DFT results

BaAgZn2 (space group R3m), (11-20) surface, 11.2 Å film
functional: HISS
computed band gap: 0.00 eV